Computed values

compound  symmetry  system  theory  result  measured
Cd2Zn2Se3Te  Pm  +6.75% shear strain between [001] and [010]  HSE06 hybrid DFT  lowest zone-center optical phonon frequency (negative if imaginary) 37.85 1/cm  -
Ba4Te3O  Pm-3m  -  r²SCAN+D3(BJ)  m_e* 0.39 m0  -
Ga2AlBSb4  P3m1, No. 156  (0001) biaxial strain, ε = +2%  HSE06 hybrid DFT  mean atomic volume 27.0 Å³/atom  -
InSn  I41/amd  -  HSEsol  theoretical band gap E_g 0.00 eV  InSn (phase not stated): band gap 0 eV (a metal, no gap)
Al2B  P-3m1  -  r²SCAN+D3(BJ)  N(E) within ~0.2 eV of E_F 0.391 states/eV per atom; mean Fermi velocity ⟨v_F⟩ 9.305 10⁵ m/s  -
Pt2CuAs  Fm-3m, No. 225  -  DFT (PBEsol)  mean atomic volume 14.5 Å³/atom  -
TiSe (titanium(II) selenide)  P-6m2, No. 187  constrained to the TiS lattice  r2SCAN meta-GGA  lowest zone-center optical phonon frequency (negative if imaginary) 350.2 1/cm  -
CsKRb2Na4Te4  I4mm  -  DFT (PBEsol)  m_e* 0.22 m0  -